formula; symmetry; functional; mean atomic volume [A^3/atom]
PdCuSn4; P4/mmm, no. 123; DFT-PBEsol; 22.0